Computed values

formula & system & functional & remark & isotropic ²⁵Mg hyperfine coupling a [MHz] & axial ²⁵Mg hyperfine coupling b (A∥ = a + 2b) [MHz] \\
\hline
B1 MgO & Cu dopant on a Mg site (CuMg), charge +1, spin 1, about Oh symmetry, nucleus: Mg with 6 O at 2.08 to 2.11 Å, 2.98 Å from the atom with the most spin, mean of 12 alike & DFT-HSE06 & the isotropic part lacks core polarization & 0.44 & -0.12 \\